Simulation summary

Within GGA-PBEsol, the band of the wag of NH2 bonded to Si (2 modes per cell) at the reacting site after the step N-H* + HfCl4 → N-HfCl3* + HCl on Si(100)-(2×1), with one NH2 and one H on each dimer, and every NH2 on the same side of the row (1.2 nm² cell) (remark: not checked against measurements; the product may have lower forms) is found to have a per-cell infrared absorption intensity for light polarized normal to the surface of 39 km/mol.

O/Rh(100) (oxygen overlayer of 5.2 atoms/nm² (3 per cell), most loosely bound atom at its most stable binding site, others left adsorbed) was studied in rev-vdW-DF2, where its largest O-induced displacement of a host atom (all O atoms in the cell combined) equals 0.12 Å and its O-induced host strain energy (supercell total for all O atoms) equals 0.34 eV.

A free-standing (101) slab, 0.66 nm thick, of Ru₂Al₃ (I4/mmm) (11 atomic layers, symmetric Al termination, as-cut d12 = 0.58 Å to the subsurface Al layer, T = 300 K, I ∥ [11̄1̄]) was studied in r²SCAN (remark: not checked against measurements), where its ballistic conductance per unit width at E − EF = -0.2 eV equals 3.48 G₀/nm, its ballistic conductance per unit width at E − EF = -0.1 eV equals 3.40 G₀/nm, its ballistic conductance per unit width at E − EF = +0.1 eV equals 3.08 G₀/nm and its ballistic conductance per unit width at E − EF = +0.2 eV equals 2.77 G₀/nm.

An N atom (bonded to 2 C and Zr; one of 2 alike) of intact adsorbed ZrCp(NMe2)3 on bare GaAs (110) substrate (0.74 nm⁻² coverage) was studied in PBEsol ΔSCF on r2SCAN+rVV10 geometries (remark: its lab check passed, but had no case like this), where its BE(N 1s) relative to E_vac of the surface prior to adsorption (single-line experimental calibration) equals 403.03 eV.

solid Zr2(C6H15NSi)2(NMe2)4 (C6H15NSi has SMILES CC[Si]([N-2])(CC)CC) (molecular crystal, space group P21/c, 2 formula units per primitive cell, hypothetical packing copied from the Ti analogue) was studied in rev-vdW-DF2, where its D_calc equals 1.303 g/cm³, its length of the unique-axis lattice vector equals 12.839 Å and its lowest optical phonon frequency at Γ equals 25 1/cm.

Within HISS + one-dimensional multiphonon theory with HSE06 coupling, a complex of a nitrogen dopant on an oxygen site and an oxygen vacancy defect in monoclinic Ga₂O₃ (at O sites with 4 Ga neighbors (average 2.01 Å) and 3 Ga neighbors (average 1.87 Å), spin moment 1 μB in the 0 charge state and 0 μB in the -1 charge state, with the 0 charge state in a metastable structure) (remark: one charge is never the lowest (negative U); the host also self-traps holes; from an extrapolated curve; other routes probably dominate; such values missed their lab check badly, and real capture can be far faster) is found to have a direct MPE hole capture cross section at 300 K (initial charge -1) of 1.3e-19 cm².

rock salt Al0.75Sc0.25N with Mg on 8.33% of the cation sites and Ti on 8.33% of the cation sites (stress-free, one quasi-random Al28Sc12Ti4Mg4N48 cell) was studied in r2SCAN+rVV10, where its effective CN of Al equals 5.8, its mean interatomic distance from Al to its bonded neighbors equals 2.063 Å, its effective CN of Sc equals 5.9, its mean interatomic distance from Sc to its bonded neighbors equals 2.160 Å, its effective CN of Mg equals 5.9 and its mean interatomic distance from Mg to its bonded neighbors equals 2.161 Å.

the protolytic cleavage of a ligand from RhCl₃ by HN(CH₃)₂ yielding Rh(N(CH₃)₂)Cl₂ and HCl in the gas phase was studied in ωB97X-D3(BJ), where its length of the hydrogen–nitrogen bond that reacts in the second reactant equals 1.01 Å and its BO_Mayer(H–N) of the reacting bond in reactant 2 equals 0.98.

RuCl4 adsorbed on Ru/Si-terminated CsCl-type RuSi(110) precovered with 4.1 N(CH3)2 per nm² (surface cell area 0.97 nm²) was studied in optB88-vdW//rev-vdW-DF2 (remark: the same calculation in rev-vdW-DF2 missed its lab check on clean surfaces; the surface itself rearranges; the layer rearranges into a higher form than its reference, and a lower one may exist; an adsorbed state may be short-lived), where its adsorption energy E_ads (negative = bound) equals -1.85 eV and its ΔΔE_ads vs. clean surface (positive = weaker binding) equals 2.42 eV.

the second transition state in the aqueous oxidation of the Si-C bond of Si(OH)2F-CH2SiH3 (a cluster model of SiC or SiCO) by peracetic acid (3 further explicit waters, etchant at 1 mol/L, multistep oxidation; at this point: C-O forms, Si-C breaks, O-O breaks and H transfer) was studied in ωB97M-V/SMD//B3LYP-D4 (remark: probably too high, as this functional overestimates saddles with a long O-O bond), where its WBI of the Si–C bond to the leaving group equals 0.48, its IAO partial charge of the central Si equals 1.90 e and its intrinsic atomic orbital (IAO) charge of the departing carbon equals -0.97 e.

thermal ALD of Pt on Pt(111) from Pt(CH3)3Cp, then CH3CH2I, then H2 (doses: 10 Pa for 2 s then 100 Pa for 10 s then 100 Pa for 10 s, with 5 s purges) was studied in a mean-field microkinetic model on rev-vdW-DF2 (worse than guessing on published processes) (remark: this model missed its lab check; the precursor already loosens a ligand as it lands; the model has no sink for the precursor's carbon, so any that stays limits growth; the precursor may go on decomposing, so the real window may end far lower; the film may be impure; by-products leave only because the model's crowding weakens their binding; the window has gaps), where its lowest deposition temperature within the ALD window, scanned from 50 to 400 °C equals 50 °C.

Within PBE0-D3(BJ)//ωB97X-D3(BJ), the gas-phase dissociative electron attachment e⁻ + Co(vtms)(CO)(NO) → Co(vtms)(CO) + NO⁻ (vtms: vinyltrimethylsilane) (remark: not checked against measurements) is found to have a thermochemical threshold at 0 K of 1.76 eV.

Within r2SCAN+rVV10, a free-standing (100) film of 8 cation layers cut from anatase (I41/amd) TiO2 (2×1 cell, with 2 × (3 O replaced by 2 N) on each face per 72 Å² cell) (remark: the same calculation in HSE06 missed its lab check; the k-mesh can miss a band edge) is found to have an ionisation energy from the bulk band edge (mean of both faces) of 6.76 eV.

A gold dopant on an aluminum site in ordered Ga₀.₁₂₅Al₀.₈₇₅N (Cm) (ordered compound, not a random alloy, Wyckoff site 2a, 4 × N at d_avg = 1.90 Å) was studied in DD-RSH-CAM (remark: spin-orbit coupling matters here, and is left out; less sure for a partly filled d or f shell; a charge may not be stable), where its (4+/+) thermodynamic transition level above the valence band edge equals 0.25 eV and its (4+/+) thermodynamic transition level below the conduction band edge equals 5.74 eV.

Within r2SCAN + harmonic transition-state theory, a silicon dangling bond backed by two Si and one Ge near the interface of SiO₂ on Si₀.₅Ge₀.₅(001) biaxially strained to Si (0.8 Å into the Si0.5Ge0.5 from interface 2, total charge +1, reaction: Si-H + H on an anion → bare Si + H2) (remark: one path at one site in one model; only H's modes are counted; no tunnelling; the same calculation in HSE06 missed its lab check) is found to have a kH/kD for the reverse reaction at 125 °C of 1.9 and a kH/kD for the reverse reaction at 400 °C of 1.9.

the gas-phase ligand exchange Ni(acac)2 + Al(CH3)3 → Ni(acac)(CH3) + Al(acac)(CH3)2 (acac: acetylacetonate) was studied in PBE0-D3(BJ)//ωB97X-D3(BJ) (remark: not checked against measurements; a ground state's spin is unsure), where its heat of reaction ΔH at 298 K equals -69.1 kJ/mol.